Simulation summary

* Si0.5Ge0.5(100)(2×1) surface with one hydrogen atom bonded to each end of every dimer, Ti atom (in Cl3Ti; bonded to 3 Cl, and to Si of the surface) of the adsorbed product of the step Si-H* + TiCl4 → Si-TiCl3* + HCl, 0.82 nm⁻² coverage: HSE06 ΔSCF on r2SCAN+rVV10 geometries (remark: its lab check passed, but had no case like this; one random arrangement of the alloy; its calibration, in a metal, may not carry over; the product may have lower forms; less sure, as electrons probably drifted into a level that the hole pulls down; less sure for a transition metal in a compound) core-level Ti 2p3/2 binding energy (from the vacuum level of the adsorbate-free surface, calibrated to one measured line) 460.77 eV
* bare C54-TiSi2(001), surface Ti atom (bonded to 7 Si, and to N of the adsorbate; 0.2 Å above the adsorbate-free surface's top heavy atom) beside reacted HfCp(NMe2)3 (split into C6H18HfN3 (on Si and Ti) and C5H5 (on Ti)), coverage 0.64 per nm²: PBEsol ΔSCF on r2SCAN+rVV10 geometries (remark: its lab check passed, but had no case like this; the thin slab distorts; the surface is metastable, as it has a lower form; its calibration, in a metal, may not carry over; other products may be lower) core-level Ti 2p3/2 binding energy (from the Fermi level, calibrated to one measured line) 454.00 eV
* bare TiN(100), surface Ti atom (bonded to 5 N, and to O of the adsorbate; 0.1 Å above the adsorbate-free surface's top heavy atom) beside reacted SOCl2 (split into OS (on Ti) and 2 × Cl (on Ti)), coverage 0.86 per nm²: r2SCAN ΔSCF on r2SCAN+rVV10 geometries (remark: its lab check passed, but had no case like this; its calibration, in a metal, may not carry over; other products may be lower) core-level Ti 2p3/2 binding energy (from the Fermi level, calibrated to one measured line) 455.38 eV
* hydroxylated anatase TiO2(001) slab with 4.7 terminally bound OH per nm² of surface, Ti atom (in C11H18OTi; bonded to O and 5 C, and to 2 O of the surface) of the adsorbed product of the step O-H* + O-Ti(C5Me5)(OMe)2* → (O)2Ti(C5Me5)(OMe)* + MeOH (earlier: Ti(C5Me5)(OMe)3 binds at O-H and loses OMe as MeOH), 0.78 nm⁻² coverage: r2SCAN ΔSCF on r2SCAN+rVV10 geometries (remark: its lab check passed, but had no case like this; the real surface's full reconstruction is left out; its calibration, in a metal, may not carry over; the product may have lower forms; less sure for a transition metal in a compound) core-level Ti 2p3/2 binding energy (from the vacuum level of the adsorbate-free surface, calibrated to one measured line) 462.22 eV
* bare Ti(0001) slab, surface Ti atom (bonded to 9 Ti, and to Cl and Hf of the adsorbate; 0.1 Å above the adsorbate-free surface's top heavy atom; one of 4 alike) beside reacted HfCl4 (split into Cl2Hf (on Ti) and 2 × Cl (on Ti)), 0.84 nm⁻² coverage: PBEsol ΔSCF on r2SCAN+rVV10 geometries (remark: its lab check passed, but had no case like this; other products may be lower) core-level Ti 2p3/2 binding energy (from the Fermi level, calibrated to one measured line) 453.73 eV, core-level Ti 2p3/2 binding-energy shift (relative to the substrate's own line) 0.00 eV